First-principles data

When Cu_Ni in NiZr₃ [#63] (1 in 6) is calculated with BEEF-vdW (remark: doubtful: it includes the strain energy of another functional's geometry), the ΔE_sub is 0.80 eV. We ran AM05 on I_Se in a sheet of PtSSe (1 in 12) (remark: doubtful: it includes the strain energy of another functional's geometry) and found that its ΔE_sub is 1.10 eV.